Computed values

- B2O3 (Pbcn), temperature: 300: Boltzmann equation in the hybrid HSE06 average lattice thermal conductivity at 300 K (HSE06) 90.7 W/mK, κL along the lowest-κ direction at 300 K (HSE06, BTE) 87.14 W/mK, κph anisotropy ratio (max/min, 300 K, HSE06-BTE) 1.09, mean frequency-normalised phonon linewidth at 300 K from HSE06 Boltzmann transport 0.36 %, off-diagonal share of the lattice thermal conductivity at 300 K in an HSE06 BTE calculation 0.57 %; vs lab value: B2O3 (amorphous): thermal conductivity 0.58 W/(m K) (300 K)
- Ag2BiInS4 (P2/c): r²SCAN crystal density 6.52 g/cm^3, cohesive energy of the solid 3.17 eV/atom